{"formula": "cubic HfRuCoAl", "sg": "F-43m", "case": "zinc at the aluminum position, 1 out of 8", "xc": "r²SCAN+SOC", "energy of substitution [eV]": 1.52}